1. Co2PaReO8 in Cmmm: r2SCAN+U net spin moment 0.0 Bohr magnetons per atom
2. AsAuZr4 in P4/mcc, tetragonal: DFT-r2SCAN hyperbolic spectral bandwidth Δ(ħω) 0.00 eV, average interband ε₂ between 800 and 2500 nm 44
3. K4O4Pt in C2/m, monoclinic: DFT-r2SCAN m_h* (∥ a) 17 m0, hole effective mass along b 29 m0
4. O8S2TcTl in R-3, rhombohedral: DFT-r2SCAN formation energy per atom -1.4 eV per atom